DFT results

Task: estimate the rev-vdW-DF2 result for atomic fluorine on Ru(10-10) (the most weakly bound atom of an adsorbed layer of 10.1 F atoms/nm² (7 per cell), with the others left on the surface, most stable site).
Answer: vibrational frequency of F in the fixed host (lowest of three modes) 146 cm⁻¹, vibrational frequency of F in the fixed host (middle of three modes) 214 cm⁻¹ and vibrational frequency of F in the fixed host (highest of three modes) 405 cm⁻¹

Task: estimate the rev-vdW-DF2 result for subsurface F interstitial at the Si-terminated PtSi(011) surface (axes b < a < c, the most weakly bound atom of an adsorbed layer of 10.1 F atoms/nm² (8 per cell), with the others left on the surface, most stable site 2.37 to 4.73 Å deep) (remark: the layer reconstructs the surface, and other reconstructions may be lower; metastable, as a structure with a displaced host atom lies lower).
Answer: vibrational frequency of F in the fixed host (lowest of three modes) 159 cm⁻¹, vibrational frequency of F in the fixed host (middle of three modes) 259 cm⁻¹ and vibrational frequency of F in the fixed host (highest of three modes) 629 cm⁻¹